First-principles data

Within optB88-vdW//rev-vdW-DF2, the reaction of adsorbed RhCl3 with adsorbed Si to give adsorbed RhCl2 and adsorbed SiCl on Rh(111) pre-covered with 9.9 Si atoms per nm² (periodic surface cell of 1.01 square nanometres) (remark: the same calculation in rev-vdW-DF2 missed its lab check on clean surfaces' barriers; a bond is so stretched that an adsorbate may be little more than its pieces; it may split as it lands) is found to have an ETS − EIS, with the reactants adsorbed separately as the initial state of 0.56 eV.
the reaction Mo(CH2CHCH2)Cp(CO)2* + O* → Mo(cyclo[CCHCHCHCH])(CH2CHCH2)(CO)2* + OH* on Mo(111) was studied in RPBE//rev-vdW-DF2, where its ETS − EIS, with the reactants adsorbed separately as the initial state equals 0.67 eV.